Compound	Symmetry	Case	Theory	Remark	Result
Co3 Fe1 Mn1 Ni3	Cccm, #66	-	MACE-MPA-0 (machine-learned potential)	-	atomic volume 11 Å³ per atom
Bi2 S4 Sr1	R-3m, #166	-	r2SCAN+D3(BJ)	-	reciprocal of the direction-averaged inverse hole effective mass 0.914 m₀; modulus of rigidity (Hill average) 22.93 GPa; polycrystalline Young's modulus (Hill) 57.19 GPa; elastic stiffness constant C11 92.77 GPa; elastic stiffness constant C12 26.78 GPa
Pb4MnSe2Te3	I4mm	-1.2% biaxial strain in the (001) plane	r2SCAN+rVV10	not the ground state	magnetic moment 0.5 μ_B/atom
Ag5 Hf1 Mg4	P4/mmm, #123	-	TM	-	D(E) averaged from about 0.2 eV below to about 0.2 eV above EF 0.483 states/eV per atom